| formula | case | method | remark | pair interaction energy at an interatomic distance of 0.1 Å [eV] | pair interaction energy at an interatomic distance of 0.125 Å [eV] | pair interaction energy at an interatomic distance of 0.15 Å [eV] | pair interaction energy at an interatomic distance of 0.2 Å [eV] | pair interaction energy at an interatomic distance of 0.25 Å [eV] | pair interaction energy at an interatomic distance of 0.3 Å [eV] |
|---|---|---|---|---|---|---|---|---|---|
| isolated neutral Be–Zn diatomic system | lowest electronic state found, relative to the separate atoms | scalar-relativistic PBE0 | not checked against measurements | 8511.1 | 5928.5 | 4312.0 | 2459.4 | 1509.6 | 987.1 |